[harmonic transition-state theory on optB88-vdW//rev-vdW-DF2] the reaction CH3N* → CH2N* + H* on Mo(111) (remark: the same calculation in rev-vdW-DF2 missed its lab check on barriers): log10 of the forward rate constant in s⁻¹ (200 °C) = 8.0, log10 of the forward rate constant in s⁻¹ (300 °C) = 8.7, log10 of the forward rate constant in s⁻¹ (400 °C) = 9.3, log10 of the backward rate constant in s⁻¹ (300 °C, per site at unit coverages) = 6.3
[r2SCAN+rVV10] low-cristobalite SiO₂(101) (single-silanol coverage: 4.9 nm⁻²), band of the antisymmetric deformation of SiH3 bonded to O (2 modes per cell) at the reacting site after the step O-H* + SiH3(NiPr2) → O-SiH3* + HNiPr2, slab model with a cell area of 1.6 nm² (remark: such values missed their lab check in r2SCAN+rVV10; the product may have lower forms): harmonic wavenumber of the band's lowest mode = 961 cm-1, harmonic wavenumber of the band's highest mode = 968 cm-1
[r²SCAN] polar orthorhombic ZrO₂ (space group 29) with cation-site Al at 12.5% and compensating O vacancies on 3.12% of the O sublattice, fully relaxed, one Zr₂₈Al₄O₆₂ SQS, uniform shift-across (SA) switching path through Pbcm, O passing through the cation planes (remark: the same calculation in r2SCAN+rVV10 missed its lab check; the polar phase is strongly distorted; real films switch at far lower fields): intrinsic coercive field from the path's steepest slope (forward) = 19.2 MV/cm, intrinsic coercive field from the path's steepest slope (backward) = 14.7 MV/cm
[r2SCAN+rVV10] Ru(0001), with a quarter layer of O in hcp hollows (2×2), after adsorbing 4.0 Cl per nm², reaction HCl(g) → Cl(surface) + 1/2 H2(g), 1.01 nm² cell (remark: this method missed its lab check; a rebuilt layer, which a real surface needn't reach): mean reaction energy (from zero up to this coverage) = -1.41 eV
[r²SCAN] InGaZnO₄ in a low-density amorphous state at 5.53 g/cm³, O atom (bonded to 1 In and 2 Zn; 3.53 Å from the defect) at an O vacancy (charge 0; the missing O was bonded to 1 Ga and 3 Zn; nearest metals Zn at 1.7 Å, Ga at 1.8 Å, Zn at 2.2 Å, Zn at 3.3 Å and Zn at 3.5 Å) (remark: such values missed their lab check; a learned potential made the glass): quadrupole coupling C_Q of ¹⁷O = 3.66 MHz, field-gradient asymmetry η = 0.43
[RPBE//rev-vdW-DF2] the reaction SiI3OC(CH3)(CHC(CH3)(O))* → SiI2OC(CH3)(CHC(CH3)(O))* + I* on Si-terminated CoSi2(111) (remark: a lower, chelated state may have been missed; the reactant is unbound in this method, so this means little): activation barrier from the adsorbed reactant = 0.59 eV
[DD-r2SCAN] beta-gallium sesquioxide, O vacancy adjacent to a substitutional C impurity at the O site, most stable configuration of each charge state (remark: not checked against measurements): relaxation volume (charge -2, Fermi level at the valence band top) = 8.6 Å³, relaxation volume (charge -2, Fermi level at the conduction band bottom) = -5.7 Å³, slope of the formation energy with tensile biaxial strain in the (001) plane (charge -2, Fermi level at the valence band top) = -133 meV/%, slope of the formation energy with tensile strain under uniaxial stress along [100] (charge -2, Fermi level at the valence band top) = -110 meV/%
[r2SCAN+rVV10] rearranged form of fluorinated monoclinic HfO2(-111), with F, after replacing 3.1 O per nm² by 2 F each, removal of one surface atom as HfF4(g), 1.31 nm² cell (remark: not checked against measurements; a rebuilt layer, which a real surface needn't reach; an upper bound): removal energy (at the easiest site found, with any ligands taken from the surface) = 2.53 eV
[transition-state theory on PBEsol with r2SCAN+rVV10's prefactor] a single Cu adatom on Si(100)-(2×1), with one Cl on each dimer atom (remark: the same calculation in r2SCAN+rVV10 missed its lab check on barriers; the adatom is metastable, as it's lower once it enters or rearranges the surface): rate per path of hopping in the easiest direction (25 °C) = 9e+07 s⁻¹, rate per path of hopping in the easiest direction (100 °C) = 8.1e+08 s⁻¹, rate per path of hopping in the easiest direction (250 °C) = 9.9e+09 s⁻¹, rate per path of hopping in the easiest direction (400 °C) = 4e+10 s⁻¹
[r2SCAN on HSE06 geometries] 4H-SiC in P63mc, interstitial B, 4H polytype, charge 0, spin 1/2, about Cs symmetry, nucleus: C with 4 Si at 1.86 to 1.89 Å, 2.81 Å from the atom with the most spin, mean of 2 alike (remark: this charge is never the stable one): net spin on the atom (in its Voronoi cell) = 0.018 electrons
[r²SCAN] diamond-cubic Ge in Fd-3m, Hg on Ge's site, net spin 2 μB at charge 0 and 1 μB at charge -1 (remark: the spin is unsure; less sure for a partly filled level; depends on the cell's size; such values missed their lab check): relaxation energy (charge 0, from the geometry of charge -1) = 0.02 eV, Huang Rhys factor (charge 0, from the geometry of charge -1) = 1.6, effective phonon energy (charge 0, along the 0/-1 configuration coordinate) = 14 meV, relaxation energy (charge -1, from the geometry of charge 0) = 0.02 eV, Huang Rhys factor (charge -1, from the geometry of charge 0) = 1.6, effective phonon energy (charge -1, along the 0/-1 configuration coordinate) = 15 meV
[CCSD(T)//ωB97X-D3(BJ)] gas-phase formation of SiF₃OCHO and HF from SiF₄ and HCOOH by protonolysis: reaction enthalpy at 298 K = 55.0 kJ/mol
[r2SCAN+rVV10] one K atom on unsupported monolayer h-BN with one missing N atom (remark: this method missed its lab check): binding energy (at its deepest site, against the free atom, positive if bound) = 1.19 eV, energy relative to the free atom (at the transition state for passing through) = 6.48 eV, energy relative to bulk K (at its deepest site) = -0.27 eV, energy relative to bulk K (at the transition state for passing through) = 7.40 eV, energy relative to an adatom on the pristine sheet (at its deepest site) = -0.99 eV, energy relative to an adatom on the pristine sheet (at the transition state for passing through) = 6.67 eV
[r2SCAN-D4//ωB97X-D3(BJ)] gas-phase DI process [AlF₃]2 + e⁻ → AlF₃ + AlF₃⁺ + 2 e⁻ (remark: not checked against measurements): thermochemical threshold energy at 0 K = 15.93 eV
[HSE06] β-trisilicon tetranitride in P6₃/m, No. 176, substitutional As impurity at the Si site, charge 0, spin 1/2, about Cs symmetry, nucleus: N with 2 Si at 1.73 Å and 1 As at 1.84 Å, 1.84 Å from the atom with the most spin (remark: this charge is never the stable one): principal ¹⁴N hyperfine value (smallest in size) = 28.4 MHz, principal ¹⁴N hyperfine value (middle in size) = 29.0 MHz, principal ¹⁴N hyperfine value (largest in size) = 39.2 MHz, core-polarization part of the isotropic ¹⁴N hyperfine coupling = -2.54 MHz
[PBEsol ΔSCF on r2SCAN+rVV10 geometries] Ir(111) with a quarter monolayer of O adsorbed at fcc hollows in a (2×2) pattern, surface Ir atom (bonded to 9 Ir, and to O of the adsorbate; 1.2 Å below the adsorbate-free surface's top heavy atom) beside intact adsorbed AlMe2(OiPr), adsorbate coverage of 0.98 per nm² (remark: its lab check passed, but had no case like this; at best metastable, as a reacted form is lower): core-level Ir 4f7/2 binding energy (from the Fermi level, calibrated to one measured line) = 60.56 eV, core-level Ir 4f7/2 binding-energy shift (relative to the substrate's own line) = -0.25 eV